First-principles data

We ran DFT (r2SCAN) on an In atom (bonded to 6 O and 1 H; to 6 O without the defect; 2.25 Å from the defect) at an O vacancy holding one H (charge +1; as H on metal; the missing O was bonded to 1 In, 1 Ga and 2 Zn; nearest metals Ga at 2.0 Å, Zn at 2.2 Å, Zn at 2.4 Å, In at 3.0 Å and Ga at 3.1 Å) in amorphous InGaZnO4 (remark: such values missed their lab check, which had only other elements; a learned potential made the glass) and found that its ¹¹⁵In NMR quadrupolar coupling parameter C_Q is 148 MHz and its asymmetry parameter η of the electric field gradient tensor is 0.42.